compound, system, method, remark, E_seg relative to the most stable site in bulk Mo (negative if bound) [eV]
interstitial C at the asymmetric 35.4° grain boundary (1 -4 1)/(-11 -4 5) (Σ27) in bcc Mo, "site ranked 1 of 67 from the most stable by a learned potential, 0.79 solute atoms per nm²", DFT-PBEsol, not checked against measurements; the solute changed the boundary's structure, -2.47